Computed values

crystal  space group  case  theory  result
InTaOBr4  C2  sheet, 2 layers  rVV10  nearest-neighbor distance averaged over all atoms 2.509 Å; thickness between the outermost atoms 9.960 Å; average layer spacing d_avg 6.273 Å
(11-20) rhombohedral BaIr2PdGa4 surface  R-3m  t_film = 6.4 Å  r2SCAN meta-GGA  nearest-neighbor distance averaged over all atoms 2.623 Å; vertical distance between the film's topmost and bottommost nuclei 4.782 Å; shortest interatomic distance 2.472 Å
BaB6  Pm-3m  (311) surface, 3.8 Å film  r2SCAN meta-GGA  nearest-neighbor distance averaged over all atoms 1.820 Å; vertical distance between the film's topmost and bottommost nuclei 3.106 Å; shortest interatomic distance 1.527 Å
(100) tetragonal TiPt7 surface  I4/mmm  t_film = 3.9 Å  r2SCAN meta-GGA  nearest-neighbor distance averaged over all atoms 2.628 Å; vertical distance between the film's topmost and bottommost nuclei 2.014 Å; shortest interatomic distance 2.553 Å
Au8Zn2Sn  C2/m  (100) surface, 7.1 Å film  r2SCAN meta-GGA  nearest-neighbor distance averaged over all atoms 2.617 Å; vertical distance between the film's topmost and bottommost nuclei 4.981 Å; shortest interatomic distance 2.498 Å
VMo4Ge3  I4/mcm  (101) surface, 4.3 Å film  r2SCAN meta-GGA  nearest-neighbor distance averaged over all atoms 2.514 Å; vertical distance between the film's topmost and bottommost nuclei 3.017 Å; shortest interatomic distance 2.382 Å
Pt6Ni5Si  Cmmm  (010) surface, 5.8 Å film  r2SCAN meta-GGA  nearest-neighbor distance averaged over all atoms 2.533 Å; vertical distance between the film's topmost and bottommost nuclei 4.215 Å; shortest interatomic distance 2.497 Å
VSn  P6/mmm  (10-10) surface, 12.5 Å film  r2SCAN meta-GGA  nearest-neighbor distance averaged over all atoms 2.618 Å; vertical distance between the film's topmost and bottommost nuclei 11.00 Å; shortest interatomic distance 2.325 Å
FeCo2  C2/m  (001) surface, 15.8 Å film  DFT (PBEsol)  nearest-neighbor distance averaged over all atoms 2.359 Å; vertical distance between the film's topmost and bottommost nuclei 14.89 Å; shortest interatomic distance 2.284 Å
(110) tetragonal Ti3Nb2Ru5 surface  P4/mmm  t_film = 6.5 Å  r2SCAN meta-GGA  nearest-neighbor distance averaged over all atoms 2.623 Å; vertical distance between the film's topmost and bottommost nuclei 4.591 Å; shortest interatomic distance 2.542 Å
(100) tetragonal Ir2CoZn surface  I-4m2  t_film = 7.4 Å  r2SCAN meta-GGA  nearest-neighbor distance averaged over all atoms 2.535 Å; vertical distance between the film's topmost and bottommost nuclei 5.908 Å; shortest interatomic distance 2.478 Å
(110) tetragonal LaSc5Al4 surface  P4/mmm  t_film = 9.5 Å  r2SCAN meta-GGA  nearest-neighbor distance averaged over all atoms 2.922 Å; vertical distance between the film's topmost and bottommost nuclei 7.687 Å; shortest interatomic distance 2.816 Å